Simulation summary

Formula  Space group  System  Functional  Remark  Result
Al(C2H5)3* → Al(C2H5)2* + C2H5* on acac-precovered, Al-terminated θ-CuAl2(001) (1.1 acac/nm²)  -  1.83 nm² cell, acac: acetylacetonate  harmonic transition-state theory on rev-vdW-DF2  this method missed its lab check on clean surfaces' barriers; the surface itself rearranges; it may split as it lands; may be too fast, as any rise to the separated fragments isn't counted  base-10 logarithm of the forward reaction rate constant in s⁻¹ at 200 °C 9.9; base-10 logarithm of the forward reaction rate constant in s⁻¹ at 300 °C 10.5; base-10 logarithm of the forward reaction rate constant in s⁻¹ at 400 °C 10.9
an adatom of Pd on free-standing monolayer 2H-MoSe2  -  -  r²SCAN+rVV10  such values missed their lab check  (+/0) thermodynamic transition level above the valence band edge -0.25 eV; (+/0) thermodynamic transition level below the conduction band edge 1.82 eV; vacuum-aligned ε(+1/0) -5.83 eV
one added water molecule (whole or as two hydroxyls) in amorphous InGaZnO4 of low density (5.53 g/cm³)  -  at a site beside a void where it rests at charge 0 as two hydroxyls, with O bonded to Ga at 1.97 Å, Zn at 2.01 Å, and O bonded to Ga at 1.90 Å, Ga at 1.91 Å  DFT (r2SCAN)  a learned potential made the glass; not checked against measurements, and a related check on crystals missed; one site in one model; includes a lasting rearrangement of the glass  energy of two hydroxyls relative to the intact molecule -0.39 eV
amorphous Ga-Zn oxide (Ga:Zn = 1:1)  -  O atom (bonded to 2 Ga and 1 Zn; 3.09 Å from the defect) at an O vacancy (charge 0; the missing O was bonded to 1 Ga and 3 Zn; nearest metals Zn at 1.5 Å, Ga at 1.7 Å, Zn at 1.8 Å, Zn at 2.5 Å and Ga at 3.3 Å)  LAK on r²SCAN geometries  such values missed their lab check; a learned potential made the glass  ¹⁷O quadrupolar coupling constant C_Q -4.07 MHz
ScFeB4  Pbam, orthorhombic  r2SCAN-optimized geometry with lattice parameters c < a < b  DFT-PBEsol  -  Sharvin conductance per unit area through the (111) plane 0.352 ×10¹⁵ S/m²
trisilylamine adsorbed on bare CoSi2(111), ending in a Si-Co-Si trilayer  -  molecularly adsorbed at 0.91 per nm²  rev-vdW-DF2  not checked against measurements; at best metastable, as a reacted form is lower in r2SCAN+rVV10  ΔE_ads (negative means binding) -0.54 eV
the transition state of the gas-phase abstraction WCl5 + CH3 → WCl4 + CH3Cl  -  triplet path  ωB97X-D3(BJ)  -  length of the breaking W–Cl bond 2.30 angstrom; Mayer bond order for the W-Cl bond being cleaved 1.05; bond-forming C···Cl distance 2.59 angstrom; Mayer bond order of the developing carbon–chlorine bond 0.17
amorphous 3:1:2 indium-gallium-zinc oxide  -  O atom (bonded to 2 In and 2 Zn; 3.65 Å from the defect) at an O vacancy (charge +2; the missing O was bonded to 3 In and 1 Zn; nearest metals In at 2.4 Å, In at 2.5 Å, In at 2.6 Å, Zn at 2.8 Å and In at 3.5 Å)  HSE06 on r²SCAN geometries  such values missed their lab check; a learned potential made the glass  ¹⁷O quadrupolar coupling constant C_Q -2.41 MHz
α-Ga2O3  R-3c, rhombohedral  Zn(Ga)  hybrid DFT (HSE06)  a charge may not be stable; not checked against measurements  zero-phonon line for electron capture in charge state 0 3.91 eV; structural relaxation energy after a defect of charge 0 captures an electron 0.73 eV; mean phonon energy ħω for electron capture at q = 0 63 meV; HR factor S, lower limit (e⁻ capture, charge state 0) 11.5; classical activation energy for non-radiative electron capture by a centre of charge 0 3.49 eV; PL band maximum ħω_max for radiative capture of a CBM electron in charge state 0 3.19 eV
amorphous TiO2 surface bearing 4.1 OH groups per nm²  -  reaction O-[C3H9Si]* + MoO2Cl2 → O-MoOCl2(O[C3H9Si])* at a full inhibitor layer of (dimethylamino)trimethylsilane (bound by SiMe3(NMe2) + H* → SiC3H9* + C2H7N; 3.4 per nm²), less one molecule per cell,, 1.46 nm² supercell  rev-vdW-DF2//r²SCAN+rVV10  not checked against measurements; one patch of a glass that a learned potential made  apparent barrier (transition state vs. separated reactants) 0.88 eV; activation energy from the adsorbed state 1.53 eV; ΔE_r for forming the adsorbed products from the non-interacting reactants -0.59 eV
amorphous 2:1:2 indium-gallium-zinc oxide  -  O atom (bonded to 1 In, 1 Ga and 1 Zn; 3.13 Å from the defect) at interstitial H (charge -1; as H on metal; nearest metals Zn at 1.8 Å, In at 1.9 Å, Zn at 2.4 Å, In at 3.3 Å and Zn at 3.4 Å)  DFT (r2SCAN)  such values missed their lab check; a learned potential made the glass; usually not the lowest form at this charge  ¹⁷O quadrupolar coupling constant C_Q 4.30 MHz; EFG tensor asymmetry 0.51
a shorted capacitor of polar (Pca21) Hf0.5Zr0.5O2 (001) between Ir(001) electrodes  -  8 cation planes thick, ordered alloy, fcc Ir strained to fit the film, abrupt single-domain model, polarization counted from cubic fluorite  r²SCAN+rVV10  not checked against measurements  bulk value of the average out-of-plane cation–anion polar shift 0.29 angstrom
CaPdSn  Pnma, orthorhombic  r²SCAN geometry, b < a < c setting  r²SCAN + Boltzmann transport with a constant mean free path  this method missed its lab check  apparent Hall density at T = 295 K based on the magnitude of the average R_H 2.70 ×10²² cm⁻³; Hall mobility per nm of mean free path at 295 K 1.15 cm²/(V s)
Ge–Ge scission by HF in aqueous media (germanium modeled as the Ge(OH)3–GeH3 cluster)  -  associative pathway, 3 additional explicit waters, etchant concentration 1 mol/L  LC-ωPBE-D3(BJ)/SMD//B3LYP-D4  this method missed its lab check  ΔG of the reactant complex vs. separated reactants (25 °C) 20.8 kJ/mol; free-energy difference at 25 °C (first intermediate, an adduct, minus separated reactants) 53.5 kJ/mol; Gibbs free energy change at 25 °C from the separated reactants to the second intermediate, with the bond broken and a new group bonded to the central atom 170.8 kJ/mol; G(product complex) − G(separated reactants) at 25 °C 22.4 kJ/mol
reaction TiNF* + H* → TiN* + HF* on N/Ti-terminated TiN(100)  -  -  optB88-vdW//rev-vdW-DF2  the same calculation in rev-vdW-DF2 missed its lab check; freeing the products takes more than this barrier; a reactant or product has no intact minimum  E_TS − E_IS, with the reactants adsorbed separately as the initial state 2.04 eV
bare RuAl(110) surface  -  F atom (in F5Mo; bonded to Mo, and to Al of the surface; F-Mo 2.06 Å, F-surface Al 1.84 Å) of reacted MoF6 (split into F5Mo (on Al and Ru) and F (on Al and Ru)), at a coverage of 1.00/nm²  RPBE ΔSCF on r²SCAN+rVV10 geometries  its lab check passed, but had no case like this; other products may be lower  F 1s BE (vs. E_F, one-point calibration to experiment) 684.98 eV